First-principles data

1. GeO8SiZn4 (I-4): HSE06 calculated smallest direct gap 4.170 eV
2. Br3Cl3Na2Te (R3m): PBEsol lowest optical phonon at the zone centre (negative if imaginary) -56.26 cm⁻¹
3. CaO6SrZr2 (I-42m): HSE06@PBE calculated band gap 5.69 eV
4. W2CrMoO12 (Imm2): PBE (remark: doubtful: it relaxed to a cell whose proportions differ from the given one's by over 8%) volume 14.7 Å³/atom